Calculated properties

We ran r²SCAN on an O atom (bonded to 1 In, 1 Ga and 2 Zn; 3.36 Å from the defect) at interstitial H (charge +1; as a hydroxyl; nearest metals Ga at 2.4 Å, Ga at 2.5 Å, Zn at 2.7 Å, Ga at 3.0 Å and Ga at 3.1 Å) in amorphous InGaZnO4 (remark: not checked against measurements; a learned potential made the glass; without the cell's charged background, about 0.2 eV higher per unit of positive charge; with the core hole its sign may differ) and found that its initial-state O 1s core-level binding energy shift relative to the O average in the defect-free film is 0.48 eV and its O 1s binding energy shift in the initial-state approximation, relative to the same atom without the defect is 0.45 eV.